{"formula": "CsInBr3", "sg": "R-3", "case": "(10-10) surface, 4.7 Å film", "xc": "HISS", "CBM depth below vacuum [eV]": 3.03}
{"formula": "Cd4 Mg1 S5", "sg": "I-4m2, #119", "case": "(100) surface, 4.1 Å thin film", "xc": "N12-SX", "CBM depth below vacuum [eV]": 3.18}
{"formula": "FrNaH2", "sg": "P4/nmm", "case": "(100) surface, 18.0 Å film", "xc": "PBEsol", "CBM depth below vacuum [eV]": 1.19}
{"formula": "Ba1 O3", "sg": "Aea2, #41", "case": "(010) surface, 10.7 Å thin film", "xc": "HSEsol+SOC", "CBM depth below vacuum [eV]": 1.03}
{"formula": "Sr2MnTeO6", "sg": "I4/m", "case": "(100) surface, 11.2 Å film", "xc": "r²SCAN", "remark": "not the ground state", "CBM depth below vacuum [eV]": 4.64}
{"formula": "K2VBr6", "sg": "C2/m", "case": "(110) surface, 11.7 Å film", "xc": "vdW-DF2", "CBM depth below vacuum [eV]": 5.86}
{"formula": "In2 S1 Sn1", "sg": "I-42d, #122", "case": "(110) surface, 6.6 Å thin film", "xc": "HSE03+SOC", "CBM depth below vacuum [eV]": 4.02}
{"formula": "CdAs2", "sg": "P41212", "case": "(001) surface, 10.3 Å film", "xc": "HISS", "CBM depth below vacuum [eV]": 3.16}
{"formula": "I1 Nb1 Se1", "sg": "F-43m, #216", "case": "(110) surface, 9.4 Å thin film", "xc": "r²SCAN", "CBM depth below vacuum [eV]": 4.92}
{"formula": "CdZn2SeTe2", "sg": "I-4m2", "case": "(100) surface, 6.4 Å film", "xc": "r²SCAN", "CBM depth below vacuum [eV]": 3.73}
{"formula": "Au1 La1 O1", "sg": "P4/nmm, #129", "case": "(101) surface, 3.5 Å thin film", "xc": "HSE06", "CBM depth below vacuum [eV]": 2.18}
{"formula": "MgLaSn", "sg": "I4/mmm", "case": "(100) surface, 4.5 Å film", "xc": "r²SCAN+SOC", "CBM depth below vacuum [eV]": 3.06}
{"formula": "Cr1 Fr1 Se2", "sg": "R-3m, #166", "case": "(11-20) surface, 7.7 Å thin film", "xc": "LAK", "CBM depth below vacuum [eV]": 2.76}
{"formula": "Zn3Se2Te", "sg": "Cc", "case": "(010) surface, 6.1 Å film", "xc": "HSE06", "CBM depth below vacuum [eV]": 3.28}
{"formula": "P1 S1 Y1 Zn1", "case": "Se_S in a sheet, 1/8 substitution", "xc": "HSE06", "remark": "doubtful", "CBM depth below vacuum [eV]": 4.86}
{"formula": "MgCdZnSe3", "sg": "P3m1", "case": "(11-20) surface, 8.3 Å film", "xc": "r²SCAN", "CBM depth below vacuum [eV]": 3.73}